Simulation summary

When LiNiO6I [P312] is calculated with GGA-PBEsol, the volume is 11.0 Å³/atom.

When Ga2TeS [P63mc] is calculated with PET-OMAD-S+D3(BJ) (machine-learned potential), the volume is 24.1 Å³/atom.

When Hf2Co [I4/mcm] is calculated with SevenNet-0 (machine-learned potential), the volume is 17.9 Å³/atom.

We ran DFT-LDA on YPd2 [Fd-3m] and found that its volume is 17.7 Å³/atom.

When SrMgAl4 [F-43m] is calculated with HSE, the volume is 21.4 Å³/atom.

When Ru2Co3Ni [Pm] (under an applied pressure of 3 GPa) is calculated with GGA-PBEsol, the volume is 11.3 Å³/atom.

When Pt5Pd2Zn [I4/mmm] is calculated with r²SCAN, the volume is 15.0 Å³/atom.

When Ge4SeTe3 [Pm] is calculated with r²SCAN, the volume is 27.1 Å³/atom.

We ran WC on MgHf3N4 [I4/mmm] and found that its volume is 11.2 Å³/atom.

When LiBa4Bi3O12 [Im-3m] (-2% uniaxial deformation along [111]) is calculated with MACE-MPA-0 (machine-learned potential), the volume is 15.9 Å³/atom.

When CuAgPtNiAl4 [Pmmm] is calculated with HSE12s, the volume is 13.7 Å³/atom.

When Cu4Al2InBS8 [C2] (+0.5% biaxial strain in the (001) plane) is calculated with r²SCAN, the volume is 18.0 Å³/atom.